DFT results

formula  space group  system  functional  remark  result
CuGaAl  P4/nmm, #129  neutral gallium vacancy (V_Ga), 24 atoms/cell  HSE03  -  near-Fermi-level density of states (DOS, window half-width ≈ 0.4 eV) 0.301 states/eV per atom
Sc₆ZnSb₂  P6̄2m, #189  neutral antimony vacancy (V_Sb), 27 atoms/cell  DFT-r2SCAN  -  near-Fermi-level density of states (DOS, window half-width ≈ 0.4 eV) 1.220 states/eV per atom
WMoRhAl5  P4/mmm  -  HISS+SOC  -  near-Fermi-level density of states (DOS, window half-width ≈ 0.4 eV) 0.465 states/eV per atom
Zr₂Cr₃Si  P6₃/mmc, #194  neutral silicon vacancy (V_Si), 36 atoms/cell  DFT-HSE06  -  near-Fermi-level density of states (DOS, window half-width ≈ 0.4 eV) 0.704 states/eV per atom
La₂ZrRh₄Sb₃  P4̄m2, #115  substitutional lead on the antimony site (Pb_Sb) (5-fold site), 1 out of 9  DFT-HSE06  -  near-Fermi-level density of states (DOS, window half-width ≈ 0.4 eV) 0.483 states/eV per atom
Ta2CN  P-6m2  O substituting for N (site 2 of 2), 8.33% O  r2SCAN-L  -  near-Fermi-level density of states (DOS, window half-width ≈ 0.4 eV) 0.479 states/eV per atom
A15 Ta₃Au  -  substitutional zinc on the gold site (Zn_Au), 1 out of 8  DFT-HSE06  -  near-Fermi-level density of states (DOS, window half-width ≈ 0.4 eV) 0.794 states/eV per atom
Cr₄AuGeC₂  P6̄m2, #187  -  HSEsol  doubtful: a missing or small moment may come from starting with too little spin, or none  near-Fermi-level density of states (DOS, window half-width ≈ 0.4 eV) 0.567 states/eV per atom
Ta₂W₃S₅Se₅  Cm, #8  neutral sulfur-on-selenium antisite defect (S_Se) (site 1 of 5), 30 atoms/cell  rVV10  -  near-Fermi-level density of states (DOS, window half-width ≈ 0.4 eV) 0.278 states/eV per atom
La₆AgGa  C2/m, #12  substitutional platinum on the silver site (Pt_Ag), 1 out of 4  OFR2  -  near-Fermi-level density of states (DOS, window half-width ≈ 0.4 eV) 1.175 states/eV per atom
Sc₃AgIn₂  P4/mmm, #123  -  DFT-HSE06  -  near-Fermi-level density of states (DOS, window half-width ≈ 0.4 eV) 0.549 states/eV per atom
Hf₄Ru₅Zn  P4/mmm, #123  neutral ruthenium vacancy (V_Ru) (14-fold site), 40 atoms/cell  DFT-r2SCAN  -  near-Fermi-level density of states (DOS, window half-width ≈ 0.4 eV) 0.425 states/eV per atom
ordered Sr₀.₅Ca₀.₅CuP  P3̄m1, #164  -  DFT-PBEsol  doubtful: the average over energy may be far from the value at the Fermi level itself, and can even change the other way  near-Fermi-level density of states (DOS, window half-width ≈ 0.4 eV) 0.182 states/eV per atom
Ag₂CdAlTe₄  C2, #5  -  optB88-vdW  -  near-Fermi-level density of states (DOS, window half-width ≈ 0.4 eV) 0.525 states/eV per atom
Hf₃Ta₄C₇  P1̄, #2  substitutional scandium on the hafnium site (Sc_Hf) (site 2 of 2), 1 out of 6  HSEsol  -  near-Fermi-level density of states (DOS, window half-width ≈ 0.4 eV) 0.217 states/eV per atom
Mg₅Zr₃Ta  Imm2, #44  -  DFT-PBEsol  -  near-Fermi-level density of states (DOS, window half-width ≈ 0.4 eV) 0.707 states/eV per atom; GH 32.49 GPa; isotropic Young's modulus in the Voigt–Reuss–Hill (VRH) scheme 82.71 GPa; largest normal-mode wavenumber at the simulation cell's Brillouin-zone center 250.4 cm-1; Mg₅Zr₄–Mg₅Ta₄ mixing energy (I4/mmm endmembers as reference) 10.00 meV/atom; ν (Hill average) 0.273